monoclinic Na$_3$DyCl$_6$ (P2$_1$/c, #14) | r2SCAN+rVV10 | rms vibrational amplitude of Cl in the a direction at 298 K: 0.167 angstrom | u$_{rms}$(Cl) along b at 298 K: 0.158 angstrom | 298 K rms displacement ⟨u_c²⟩^(1/2) of chlorine atoms: 0.178 angstrom
orthorhombic C$_4$H$_4$CuN$_4$O$_6$ (Pmna, #53) | r2SCAN+rVV10 | rms vibrational amplitude of H in the a direction at 298 K: 0.166 angstrom | u$_{rms}$(H) along b at 298 K: 0.213 angstrom | 298 K rms displacement ⟨u_c²⟩^(1/2) of hydrogen atoms: 0.231 angstrom
Cu6WSiS8 (P63mc) | r2SCAN | 298 K rms displacement ⟨u_c²⟩^(1/2) of copper atoms: 0.111 angstrom | √⟨u_⊥c²⟩ of Cu at 298 K: 0.116 angstrom | 298 K rms displacement ⟨u_c²⟩^(1/2) of tungsten atoms: 0.077 angstrom | √⟨u_⊥c²⟩ of W at 298 K: 0.082 angstrom | 298 K rms displacement ⟨u_c²⟩^(1/2) of silicon atoms: 0.079 angstrom | √⟨u_⊥c²⟩ of Si at 298 K: 0.084 angstrom
orthorhombic Ca$_3$SnH$_2$ (Cmcm, #63) | r2SCAN | rms vibrational amplitude of Ca in the a direction at 298 K: 0.124 angstrom | u$_{rms}$(Ca) along b at 298 K: 0.131 angstrom | 298 K rms displacement ⟨u_c²⟩^(1/2) of calcium atoms: 0.104 angstrom | rms vibrational amplitude of Sn in the a direction at 298 K: 0.119 angstrom | u$_{rms}$(Sn) along b at 298 K: 0.119 angstrom | 298 K rms displacement ⟨u_c²⟩^(1/2) of tin atoms: 0.088 angstrom
tetragonal MgZrNi$_2$Sb$_2$ (I$\bar{4}$2d, #122) | r2SCAN | 298 K rms displacement ⟨u_c²⟩^(1/2) of antimony atoms: 0.066 angstrom | √⟨u_⊥c²⟩ of Sb at 298 K: 0.066 angstrom
Ca2MnWO6 (P2_1/c) | r2SCAN+U | rms vibrational amplitude of W in the a direction at 298 K: 0.060 angstrom | u$_{rms}$(W) along b at 298 K: 0.058 angstrom | 298 K rms displacement ⟨u_c²⟩^(1/2) of tungsten atoms: 0.059 angstrom | rms vibrational amplitude of O in the a direction at 298 K: 0.085 angstrom | u$_{rms}$(O) along b at 298 K: 0.084 angstrom | 298 K rms displacement ⟨u_c²⟩^(1/2) of oxygen atoms: 0.087 angstrom
orthorhombic CaB$_4$S$_7$ (Pmn2$_1$, #31) | r2SCAN | rms vibrational amplitude of Ca in the a direction at 298 K: 0.140 angstrom | u$_{rms}$(Ca) along b at 298 K: 0.130 angstrom | 298 K rms displacement ⟨u_c²⟩^(1/2) of calcium atoms: 0.172 angstrom | rms vibrational amplitude of B in the a direction at 298 K: 0.078 angstrom | u$_{rms}$(B) along b at 298 K: 0.078 angstrom | 298 K rms displacement ⟨u_c²⟩^(1/2) of boron atoms: 0.077 angstrom
Sm2SCl4 (C2/c) | r2SCAN | rms vibrational amplitude of Cl in the a direction at 298 K: 0.122 angstrom | u$_{rms}$(Cl) along b at 298 K: 0.127 angstrom | 298 K rms displacement ⟨u_c²⟩^(1/2) of chlorine atoms: 0.119 angstrom
CaZr4(PO4)6 (R-3) | r2SCAN | 298 K rms displacement ⟨u_c²⟩^(1/2) of calcium atoms: 0.074 angstrom | √⟨u_⊥c²⟩ of Ca at 298 K: 0.134 angstrom | 298 K rms displacement ⟨u_c²⟩^(1/2) of zirconium atoms: 0.066 angstrom | √⟨u_⊥c²⟩ of Zr at 298 K: 0.070 angstrom | 298 K rms displacement ⟨u_c²⟩^(1/2) of phosphorus atoms: 0.081 angstrom | √⟨u_⊥c²⟩ of P at 298 K: 0.072 angstrom
tetragonal NaCuSe (P4/nmm, #129) | r2SCAN | 298 K rms displacement ⟨u_c²⟩^(1/2) of sodium atoms: 0.147 angstrom | √⟨u_⊥c²⟩ of Na at 298 K: 0.132 angstrom | 298 K rms displacement ⟨u_c²⟩^(1/2) of copper atoms: 0.134 angstrom | √⟨u_⊥c²⟩ of Cu at 298 K: 0.212 angstrom | 298 K rms displacement ⟨u_c²⟩^(1/2) of selenium atoms: 0.139 angstrom | √⟨u_⊥c²⟩ of Se at 298 K: 0.108 angstrom
ThCu2P2 (P-3m1) | r2SCAN | 298 K rms displacement ⟨u_c²⟩^(1/2) of thorium atoms: 0.073 angstrom | √⟨u_⊥c²⟩ of Th at 298 K: 0.068 angstrom | 298 K rms displacement ⟨u_c²⟩^(1/2) of copper atoms: 0.096 angstrom | √⟨u_⊥c²⟩ of Cu at 298 K: 0.105 angstrom | 298 K rms displacement ⟨u_c²⟩^(1/2) of phosphorus atoms: 0.074 angstrom | √⟨u_⊥c²⟩ of P at 298 K: 0.078 angstrom
monoclinic Na$_3$NpO$_4$(OH)$_2$·2H$_2$O (P2$_1$/c, #14) | r2SCAN | rms vibrational amplitude of O in the a direction at 298 K: 0.128 angstrom | u$_{rms}$(O) along b at 298 K: 0.157 angstrom | 298 K rms displacement ⟨u_c²⟩^(1/2) of oxygen atoms: 0.131 angstrom | rms vibrational amplitude of H in the a direction at 298 K: 0.160 angstrom | u$_{rms}$(H) along b at 298 K: 0.180 angstrom | 298 K rms displacement ⟨u_c²⟩^(1/2) of hydrogen atoms: 0.177 angstrom
rhombohedral CdO (R3m, #160) | r2SCAN | 298 K rms displacement ⟨u_c²⟩^(1/2) of cadmium atoms: 0.135 angstrom | √⟨u_⊥c²⟩ of Cd at 298 K: 0.127 angstrom | 298 K rms displacement ⟨u_c²⟩^(1/2) of oxygen atoms: 0.133 angstrom | √⟨u_⊥c²⟩ of O at 298 K: 0.125 angstrom
tetragonal Sc$_4$SiSe$_3$ (I4/mmm, #139) | r2SCAN | 298 K rms displacement ⟨u_c²⟩^(1/2) of scandium atoms: 0.089 angstrom | √⟨u_⊥c²⟩ of Sc at 298 K: 0.086 angstrom | 298 K rms displacement ⟨u_c²⟩^(1/2) of silicon atoms: 0.080 angstrom | √⟨u_⊥c²⟩ of Si at 298 K: 0.076 angstrom | 298 K rms displacement ⟨u_c²⟩^(1/2) of selenium atoms: 0.082 angstrom | √⟨u_⊥c²⟩ of Se at 298 K: 0.076 angstrom
orthorhombic SCl$_2$ (P2$_1$2$_1$2$_1$, #19) | r2SCAN+rVV10 | rms vibrational amplitude of S in the a direction at 298 K: 0.178 angstrom | u$_{rms}$(S) along b at 298 K: 0.166 angstrom | 298 K rms displacement ⟨u_c²⟩^(1/2) of sulfur atoms: 0.177 angstrom | rms vibrational amplitude of Cl in the a direction at 298 K: 0.214 angstrom | u$_{rms}$(Cl) along b at 298 K: 0.176 angstrom | 298 K rms displacement ⟨u_c²⟩^(1/2) of chlorine atoms: 0.182 angstrom
rhombohedral YSc$_2$AlS$_6$ (R3, #146) | r2SCAN | 298 K rms displacement ⟨u_c²⟩^(1/2) of yttrium atoms: 0.090 angstrom | √⟨u_⊥c²⟩ of Y at 298 K: 0.089 angstrom | 298 K rms displacement ⟨u_c²⟩^(1/2) of scandium atoms: 0.090 angstrom | √⟨u_⊥c²⟩ of Sc at 298 K: 0.087 angstrom | 298 K rms displacement ⟨u_c²⟩^(1/2) of aluminum atoms: 0.095 angstrom | √⟨u_⊥c²⟩ of Al at 298 K: 0.093 angstrom